Simulation summary

1. complexation equilibrium [Cd(H2O)7]²⁺ + H3SiO4⁻ ⇌ [Cd(H3SiO4)(H2O)5]⁺ + 2 H2O in water, ligand, in any protonation state: silicate: ωB97M-V/C-PCM//B3LYP-D4 with no outer waters (remark: the same calculation in ωB97M-V/SMD missed its lab check) log10 K_assoc at T = 25 °C 15.1
2. complexation equilibrium [Pb(H2O)6]²⁺ + C5H7O2⁻ ⇌ [Pb(C5H7O2)(H2O)3]⁺ + 3 H2O in water, ligand, in any protonation state: acetylacetonate: LC-ωPBE-D3(BJ)/SMD//B3LYP-D4 with no outer waters (remark: the same calculation in ωB97M-V/SMD missed its lab check; the method's mean absolute error on like measurements is 8.8 log units) log10 K_assoc at T = 25 °C 15.0
3. binding of C2H6O7P2²⁻ to [Ga(H2O)6]³⁺ in water to give [Ga(C2H6O7P2)(H2O)4]⁺ and 2 H2O, ligand, in any protonation state: 1-hydroxyethane-1,1-diphosphonate: ωB97M-V/SMD//B3LYP-D4 with no outer waters (remark: this method missed its lab check; the method's mean absolute error on like measurements is 8.1 log units) log10 K_assoc at T = 25 °C 24.7, standard-state reaction Gibbs free energy (25 °C) -140.8 kJ/mol
4. the aqueous equilibrium [Ga(HO2)(H2O)5]²⁺ + HO2⁻ ⇌ [Ga(HO2)2(H2O)4]⁺ + H2O, ligand, in any protonation state: peroxide: PBE0-D3(BJ)/SMD//B3LYP-D4 with 12 explicit outer waters (remark: the same calculation in ωB97M-V/SMD missed its lab check; the method's mean absolute error on like measurements is 2.2 log units) log10 K_assoc at T = 25 °C 5.3
5. anation of [CeF2(H2O)6]⁺ by F⁻ to form [CeF3(H2O)3] + 3 H2O in aqueous medium: r2SCAN-D4/SMD//B3LYP-D4 with no outer waters (remark: the same calculation in ωB97M-V/SMD missed its lab check; the method's mean absolute error on like measurements is 8.8 log units; Ce's f orbital was held fixed, which can move it by several kJ/mol) log10 K_assoc at T = 25 °C 14.5
6. displacement of 2 H2O from [Fe(H2O)6]²⁺(aq) by C6H4O2²⁻(aq) to form [Fe(C6H4O2)(H2O)4](aq), ligand, in any protonation state: catecholate: ωB97M-V/C-PCM//B3LYP-D4 with no outer waters (remark: the same calculation in ωB97M-V/SMD missed its lab check) log10 K_assoc at T = 25 °C 32.6
7. solution-phase equilibrium C2H3O2⁻ + [Cd(H2O)7]²⁺ ⇌ [Cd(C2H3O2)(H2O)6]⁺ + H2O (solvent: water), ligand, in any protonation state: acetate: r2SCAN-D4/SMD//B3LYP-D4 with no outer waters (remark: the same calculation in ωB97M-V/SMD missed its lab check; the method's mean absolute error on like measurements is 8.8 log units) log10 K_assoc at T = 25 °C 5.6
8. the aqueous equilibrium [CeF6]²⁻ + F⁻ ⇌ [CeF7]³⁻: LC-ωPBE-D3(BJ)/SMD//B3LYP-D4 with no outer waters (remark: the same calculation in ωB97M-V/SMD missed its lab check; the method's mean absolute error on like measurements is 8.8 log units) log10 K_assoc at T = 25 °C -1.7
9. complex-formation step [Cr(HO2)2(H2O)4]⁺ + HO2⁻ → [Cr(HO2)3(H2O)3] + H2O in aqueous medium, ligand, in any protonation state: peroxide: ωB97M-V/C-PCM//B3LYP-D4 with no outer waters (remark: the same calculation in ωB97M-V/SMD missed its lab check) log10 K_assoc at T = 25 °C 20.9
10. Cl⁻ coordination to aqueous [ZrCl4(H2O)2] forming [ZrCl5(H2O)]⁻ with loss of H2O: LC-ωPBE-D3(BJ)/SMD//B3LYP-D4 with no outer waters (remark: the same calculation in ωB97M-V/SMD missed its lab check; the method's mean absolute error on like measurements is 8.8 log units) log10 K_assoc at T = 25 °C 8.6
11. displacement of 3 H2O from [Ba(H2O)9]²⁺(aq) by C2H6O7P2²⁻(aq) to form [Ba(C2H6O7P2)(H2O)6](aq), ligand, in any protonation state: 1-hydroxyethane-1,1-diphosphonate: LC-ωPBE-D3(BJ)/SMD//B3LYP-D4 with no outer waters (remark: the same calculation in ωB97M-V/SMD missed its lab check; the method's mean absolute error on like measurements is 8.8 log units) log10 K_assoc at T = 25 °C 10.2
12. [In(H2O)6]^3+ + NCS^- <=> [In(NCS)(H2O)5]^2+ + H2O (aqueous), ligand, in any protonation state: thiocyanate: r2SCAN-D4/SMD//B3LYP-D4 with no outer waters (remark: the same calculation in ωB97M-V/SMD missed its lab check; the method's mean absolute error on like measurements is 8.8 log units) log10 K_assoc at T = 25 °C 10.0
13. C5H7O2⁻ binding to [Al(H2O)6]³⁺ in water to give [Al(C5H7O2)(H2O)4]²⁺ with release of 2 H2O, ligand, in any protonation state: acetylacetonate: ωB97M-V/SMD//B3LYP-D4 with 12 explicit outer waters plus a DLPNO-CCSD(T) correction found without them (remark: the same calculation in ωB97M-V/SMD missed its lab check; the method's mean absolute error on like measurements is 2.3 log units) log10 K_assoc at T = 25 °C 13.4
14. [Cu(H2O)4]⁺(aq) + CHO2⁻(aq) ⇌ [Cu(CHO2)(H2O)2](aq) + 2 H2O, ligand, in any protonation state: formate: LC-ωPBE-D3(BJ)/SMD//B3LYP-D4 with no outer waters (remark: the same calculation in ωB97M-V/SMD missed its lab check; the method's mean absolute error on like measurements is 8.8 log units) log10 K_assoc at T = 25 °C 6.5
15. reaction [Al(H2O)6]³⁺ + CH4N2O ⇌ [Al(CH4N2O)(H2O)5]³⁺ + H2O in aqueous solution, ligand, in any protonation state: urea: ωB97M-V/SMD//B3LYP-D4 with no outer waters (remark: this method missed its lab check; the method's mean absolute error on like measurements is 8.1 log units) log10 K_assoc at T = 25 °C 2.9, standard-state reaction Gibbs free energy (25 °C) -16.8 kJ/mol
16. solution-phase equilibrium H3SiO4⁻ + [In(H3SiO4)(H2O)5]²⁺ ⇌ [In(H3SiO4)2(H2O)4]⁺ + H2O (solvent: water), ligand, in any protonation state: silicate: ωB97M-V/SMD//B3LYP-D4 with 12 explicit outer waters (remark: this method missed its lab check; the method's mean absolute error on like measurements is 1.8 log units) log10 K_assoc at T = 25 °C 3.9, standard-state reaction Gibbs free energy (25 °C) -22.5 kJ/mol
17. solution equilibrium I^- + [In(H2O)6]^3+ <=> [InI(H2O)5]^2+ + H2O with water as the solvent: DLPNO-CCSD(T)/CBS//B3LYP-D4 plus ωB97M-V/SMD solvation with no outer waters (remark: the same calculation in ωB97M-V/SMD missed its lab check; the method's mean absolute error on like measurements is 9.5 log units) log10 K_assoc at T = 25 °C 9.7
18. anation of [YF2(H2O)6]⁺ by F⁻ to form [YF3(H2O)4] + 2 H2O in aqueous medium: r2SCAN-D4/SMD//B3LYP-D4 with no outer waters (remark: the same calculation in ωB97M-V/SMD missed its lab check; the method's mean absolute error on like measurements is 8.8 log units) log10 K_assoc at T = 25 °C 15.7
19. the aqueous equilibrium [Sn(H2O)6]⁴⁺ + Cl⁻ ⇌ [SnCl(H2O)5]³⁺ + H2O: LC-ωPBE-D3(BJ)/SMD//B3LYP-D4 with no outer waters (remark: the same calculation in ωB97M-V/SMD missed its lab check; the method's mean absolute error on like measurements is 8.8 log units) log10 K_assoc at T = 25 °C 22.0
20. [Bi(NH3)2(H2O)6]³⁺(aq) + NH3(aq) ⇌ [Bi(NH3)3(H2O)3]³⁺(aq) + 3 H2O: r2SCAN-D4/SMD//B3LYP-D4 with 12 explicit outer waters (remark: the same calculation in ωB97M-V/SMD missed its lab check; the method's mean absolute error on like measurements is 1.9 log units) log10 K_assoc at T = 25 °C -0.3
21. Cl⁻ coordination to aqueous [Pd(H2O)4]²⁺ forming [PdCl(H2O)3]⁺ and releasing H2O: ωB97M-V/SMD//B3LYP-D4 with 12 explicit outer waters plus a DLPNO-CCSD(T) correction found without them (remark: the same calculation in ωB97M-V/SMD missed its lab check; the method's mean absolute error on like measurements is 2.3 log units; a structure keeps a stray imaginary mode) log10 K_assoc at T = 25 °C 7.9
22. reaction of [Hg(NH3)(H2O)5]²⁺ with NH3 in water to give [Hg(NH3)2(H2O)2]²⁺ and 3 H2O: PBE0-D3(BJ)/SMD//B3LYP-D4 with 12 explicit outer waters (remark: the same calculation in ωB97M-V/SMD missed its lab check; the method's mean absolute error on like measurements is 2.2 log units) log10 K_assoc at T = 25 °C 9.1
23. ligand exchange reaction [Ni(NH3)(H2O)5]²⁺ + NH3 → [Ni(NH3)2(H2O)4]²⁺ + H2O in water: PBE0-D3(BJ)/SMD//B3LYP-D4 with 12 explicit outer waters (remark: the same calculation in ωB97M-V/SMD missed its lab check; the method's mean absolute error on like measurements is 2.2 log units) log10 K_assoc at T = 25 °C 4.5
24. association of the [Ca(H2O)9]²⁺ and C6H5O7³⁻ ions in water to form [Ca(C6H5O7)(H2O)5]⁻ with loss of 4 H2O, ligand, in any protonation state: citrate: ωB97M-V/SMD//B3LYP-D4 with no outer waters (remark: this method missed its lab check; the method's mean absolute error on like measurements is 8.1 log units) log10 K_assoc at T = 25 °C 16.8, standard-state reaction Gibbs free energy (25 °C) -95.9 kJ/mol